tetragonal CdCo3O4 (space group P-4m2) was studied in hybrid DFT (HSE06) (remark: not the ground state), where its elastic tensor component C44 equals 51.36 GPa, its largest single-site spin moment (m_max) equals 2.614 μ_B, its polycrystalline Poisson's ratio ν (Hill average) equals 0.392, its polycrystalline longitudinal sound velocity equals 5.584 km s⁻¹, its shear sound speed (polycrystalline) equals 2.353 km s⁻¹ and its θD from the mean sound velocity equals 336.9 K.
Within MACE-MPA-0 (machine-learned potential), D022 MoNi3 (space group I4/mmm) is found to have a ΔHf of -0.1 eV atom⁻¹.
tetragonal MgYSn2 (space group P4/mmm) was studied in HISS, where its frequency of the lowest Γ-point optical mode (negative values denote imaginary frequencies) equals 86.08 cm⁻¹.
Within DFT (PBEsol), orthorhombic V6RuMo (space group Amm2) (remark: without LO-TO splitting) is found to have a highest-frequency Γ mode without LO–TO splitting of 314 cm⁻¹.
rhombohedral GaAl6N3As4 (space group R3m) was studied in HLE17, where its DOS within ~0.4 eV of EF equals 0.071 states/eV per atom.
Pb4Cd2Se3S3 (space group C2) was studied in DFT (r2SCAN), where its reciprocal of the direction-averaged inverse hole effective mass equals 0.279 m_e and its maximum zone-centre phonon frequency ω_max of the modelled cell equals 213.5 cm⁻¹.
Within PET-OMat-S (machine-learned potential), monoclinic CoPdZn10 (space group C2/m) is found to have a Hill shear modulus of 28.24 GPa, a Hill-averaged Young's modulus of 77.24 GPa, a polycrystalline Poisson's ratio ν (Hill average) of 0.368, a polycrystalline longitudinal sound velocity of 4.095 km s⁻¹, a shear sound speed (polycrystalline) of 1.874 km s⁻¹ and a θD from the mean sound velocity of 260.3 K.
Within HSE06+BSE, rhombohedral BaPbF6 (space group R-3) is found to have a binding energy E_bind of the lowest momentum-direct exciton of 2.136 eV, a lowest bright exciton energy of 3.706 eV and a refractive index at 589 nm including excitonic effects of 1.732.
Within DFT (r2SCAN), SrCa2O3 (space group P-3m1) (at 12 GPa) is found to have a cell parameter a of 3.368 Å, a c-axis length of 8.288 Å, a density ρ of 4.400 g cm⁻³, a mean nearest-neighbour distance of 2.368 Å, a shortest center-to-vertex distance in the Ca coordination polyhedron of 2.350 Å and a maximum first-shell bond length around calcium of 2.351 Å.
tetragonal RbAuC2 (space group P4_2/mmc) was studied in MS2, where its volume per atom equals 27 Å^3/atom.
orthorhombic GaAl2N3 (space group Imm2) was studied in DFT (PBEsol) (remark: without LO-TO splitting), where its highest-frequency Γ mode without LO–TO splitting equals 719 cm⁻¹.
Within DFT (r2SCAN), monoclinic Pb2MgSnSe4 (space group P2/m) is found to have a frequency of the lowest Γ-point optical mode (negative values denote imaginary frequencies) of 32.89 cm⁻¹.
cubic diamond (C) (+2.4% biaxial strain in the (110) plane) was studied in DFT (PBEsol), where its theoretical E_gap equals 3.7 eV. When unstrained C (diamond, Fd-3m) is measured, the band gap is 5.45 eV.
tetragonal Cs2SbO3F (space group I4mm) was studied in SevenNet-0 (machine-learned potential), where its elastic tensor component C44 equals 11.08 GPa, its polycrystalline Poisson's ratio ν (Hill average) equals 0.186, its polycrystalline longitudinal sound velocity equals 3.037 km s⁻¹, its shear sound speed (polycrystalline) equals 1.885 km s⁻¹ and its θD from the mean sound velocity equals 226.4 K.
AlB3Sb3As (space group Pm) was studied in DFT (r2SCAN), where its volume per atom equals 19 Å^3/atom.
A15 Ta3Au (space group Pm-3n) (+0.5% biaxial strain in the (001) plane) was studied in MACE-MPA-0 (machine-learned potential), where its total energy per atom referenced to zero strain equals 0.831 meV atom⁻¹ and its ⟨σ∥⟩ (tension positive) equals 1.516 GPa.